First-principles data

We ran scalar-relativistic PBE0 on a single gas-phase pair of neutral Na and Hg atoms (lowest state found, referenced to the free atoms) (remark: not checked against measurements) and found that its interaction energy ΔE_int at 1.2 Å is 49.80 eV, its interaction energy ΔE_int at 1.3 Å is 33.25 eV, its interaction energy ΔE_int at 1.4 Å is 22.48 eV, its interaction energy ΔE_int at 1.5 Å is 15.43 eV, its interaction energy ΔE_int at 1.6 Å is 10.74 eV and its interaction energy ΔE_int at 1.8 Å is 5.333 eV.